Calculated properties

evGW0 from r2SCAN gives CsRb5Mg5Br2Cl14 [I4mm, No. 107] a lowest direct quasiparticle bandgap at the evGW₀ level of 7.88 eV.
DFT (r2SCAN) gives Li15Ni2Co15C64O64 [R3m] a magnetic moment of 0.00 μB per atom.